Computed values

Compound; Space group; Case; Functional; Remark; Result
Ni2GeO4; Fd-3m; As substituting for Ge, 1 in 4; TASK; -; "net spin magnetisation per cell 15 Bohr magnetons; largest single-site spin moment (m_max) 1.650 Bohr magnetons"
AgInTe2; I-42d; Rh substituting for Ag, 1 in 10; WC; doubtful: the moment doesn't fit the electron count, so bands are partly filled on this k-mesh; "net spin magnetisation per cell 0.741 Bohr magnetons; largest single-site spin moment (m_max) 0.459 Bohr magnetons"
Ga2GeO5; Pnnm; P replacing O (P_O) (site 2 of 4), 1 out of 20; r²SCAN; -; "net spin magnetisation per cell 1 Bohr magnetons; largest single-site spin moment (m_max) 0.415 Bohr magnetons"
monoclinic VInO4; C2/m; Te replacing In (Te_In) (site 1 of 2), 25% Te doping; BEEF-vdW; -; "net spin magnetisation per cell 0.994 Bohr magnetons; largest single-site spin moment (m_max) 0.381 Bohr magnetons"
BiSrCsBr6; P312; neutral Br vacancy (V_Br), calculated in a cell of 27 atoms; GGA-PBEsol; -; "net spin magnetisation per cell 1 Bohr magnetons; largest single-site spin moment (m_max) 0.391 Bohr magnetons"
LuSi2NbO8; I-4; Al substituting for Si (site 2 of 2), 1 in 8; TASK; -; "net spin magnetisation per cell 1 Bohr magnetons; largest single-site spin moment (m_max) 0.078 Bohr magnetons"
Al6C3N2; R-3m; Nb replacing Al (Nb_Al) (next to 1 N), 1 out of 24; DFT-LDA; doubtful: the moment doesn't fit the electron count, so bands are partly filled on this k-mesh; "net spin magnetisation per cell 0.735 Bohr magnetons; largest single-site spin moment (m_max) 0.335 Bohr magnetons"
chalcopyrite GaCuS2; -; Na replacing Ga (Na_Ga), 1 out of 8; r²SCAN; doubtful: the moment doesn't fit the electron count, so bands are partly filled on this k-mesh; "net spin magnetisation per cell 0.594 Bohr magnetons; largest single-site spin moment (m_max) 0.058 Bohr magnetons"
LiFeO3; R-3; Co substituting for Fe, 1 in 8; r²SCAN; -; "net spin magnetisation per cell 1 Bohr magnetons; largest single-site spin moment (m_max) 2.463 Bohr magnetons"
PtCs2Cl4; P4/mmm; neutral Cl vacancy (V_Cl), calculated in a cell of 28 atoms; WC; -; "net spin magnetisation per cell 1 Bohr magnetons; largest single-site spin moment (m_max) 0.663 Bohr magnetons"
Cs2GeI4; I4/mmm; neutral I vacancy (next to 2 Ge), 35-atom cell; r²SCAN; doubtful: the moment doesn't fit the electron count, so bands are partly filled on this k-mesh; "net spin magnetisation per cell 0.500 Bohr magnetons; largest single-site spin moment (m_max) 0.096 Bohr magnetons"
CdPbNa2Cl6; R3; neutral Cl vacancy (V_Cl) (site 1 of 2), calculated in a cell of 30 atoms; TASK; -; "net spin magnetisation per cell 1.004 Bohr magnetons; largest single-site spin moment (m_max) 0.310 Bohr magnetons"
wurtzite-stannite ZnCu2GeS4; Pmn21; vanadium replacing Cu, 1 out of 8; GGA-PBEsol; doubtful: the moment doesn't fit the electron count, so bands are partly filled on this k-mesh; "net spin magnetisation per cell 3.777 Bohr magnetons; largest single-site spin moment (m_max) 2.174 Bohr magnetons"
hcp Ag; -; Fe substitutional (Fe_Ag), 1 out of 36; GGA-PBEsol; doubtful; net spin magnetisation per cell 3.394 Bohr magnetons
Ga2BaSiSe6; P1; neutral Ga vacancy (V_Ga) (site 2 of 2), calculated in a cell of 30 atoms; GGA-PBEsol; -; "net spin magnetisation per cell 1 Bohr magnetons; largest single-site spin moment (m_max) 0.297 Bohr magnetons"
Al4CdP4Se; R3m; Sb replacing Se (Sb_Se), 1 out of 4; r²SCAN; doubtful: the moment doesn't fit the electron count, so bands are partly filled on this k-mesh; "net spin magnetisation per cell 0.778 Bohr magnetons; largest single-site spin moment (m_max) 0.223 Bohr magnetons"
PbB4O7; Pmn21; P substituting for O (site 1 of 4), 1 in 28; GGA-PBEsol; -; "net spin magnetisation per cell 1 Bohr magnetons; largest single-site spin moment (m_max) 0.284 Bohr magnetons"
Mg2OS; Pmmn; P substituting for S, 1 in 8; r²SCAN+D3(BJ)-ATM; -; "net spin magnetisation per cell 1 Bohr magnetons; largest single-site spin moment (m_max) 0.432 Bohr magnetons"
Re6Cs4Se13; C2/c; Os replacing Re (Os_Re) (site 2 of 3), 1 out of 12; DFT-LDA; -; "net spin magnetisation per cell 1 Bohr magnetons; largest single-site spin moment (m_max) 0.161 Bohr magnetons"
tetragonal InAgS2; -; Se replacing In (Se_In), 1 out of 8; vdW-DF-cx; doubtful; "net spin magnetisation per cell 0.329 Bohr magnetons; largest single-site spin moment (m_max) 0.103 Bohr magnetons"
MgCd5S6; R3; Sb substituting for S (site 4 of 4), 16.7% Sb; DFT-LDA; doubtful; "net spin magnetisation per cell 0.423 Bohr magnetons; largest single-site spin moment (m_max) 0.239 Bohr magnetons"
NaFeS2O8; C2/m; neutral S vacancy, 36-atom cell; r²SCAN+rVV10; not the ground state; "net spin magnetisation per cell 15 Bohr magnetons; largest single-site spin moment (m_max) 4.058 Bohr magnetons"
CaKRbH4; I4mm; neutral K vacancy (V_K), calculated in a cell of 35 atoms; r²SCAN; -; "net spin magnetisation per cell 1 Bohr magnetons; largest single-site spin moment (m_max) 0.079 Bohr magnetons"
CuC2N3; Cmcm; Ge replacing N (Ge_N) (next to 1 C), 1 out of 24; MS0; -; "net spin magnetisation per cell 1 Bohr magnetons; largest single-site spin moment (m_max) 0.178 Bohr magnetons"
Ga3InTeSe3; P1; P replacing Se (P_Se) (site 6 of 6), 1 out of 12; r²SCAN+D3(BJ); doubtful: the moment doesn't fit the electron count, so bands are partly filled on this k-mesh; "net spin magnetisation per cell 0.557 Bohr magnetons; largest single-site spin moment (m_max) 0.061 Bohr magnetons"
Al3GaN4; I-42m; C replacing N (C_N), 1 out of 20; DFT-LDA; -; "net spin magnetisation per cell 1 Bohr magnetons; largest single-site spin moment (m_max) 0.180 Bohr magnetons"
CuLaCaSe2Te; Cmcm; As replacing Te (As_Te), 1 out of 6; MS-B86bl; doubtful: the moment doesn't fit the electron count, so bands are partly filled on this k-mesh; "net spin magnetisation per cell 0.644 Bohr magnetons; largest single-site spin moment (m_max) 0.106 Bohr magnetons"
wurtzite MgTe; -; Cr replacing Mg (Cr_Mg), 1 out of 18; GGA-PBEsol; -; "net spin magnetisation per cell 4 Bohr magnetons; largest single-site spin moment (m_max) 3.643 Bohr magnetons"
Fe4CaSr3O12; Amm2; neutral Sr vacancy (V_Sr) (site 1 of 3), calculated in a cell of 40 atoms; HSE; doubtful; net spin magnetisation per cell 30.02 Bohr magnetons
AlGa2N3; P-4m2; C replacing N (C_N) (site 1 of 3), 1 out of 24; optB88-vdW; doubtful; "net spin magnetisation per cell 0.334 Bohr magnetons; largest single-site spin moment (m_max) 0.090 Bohr magnetons"
VRb2F4; I4/mmm; neutral F vacancy (Vac_F) (next to 1 V), calculated in a cell of 28 atoms; r²SCAN; -; "net spin magnetisation per cell 1 Bohr magnetons; largest single-site spin moment (m_max) 2.512 Bohr magnetons"
NaBC; P-6m2; Ge substituting for B, 1 in 12; DFT-LDA; doubtful; "net spin magnetisation per cell 0.000 Bohr magnetons; largest single-site spin moment (m_max) 0.000 Bohr magnetons"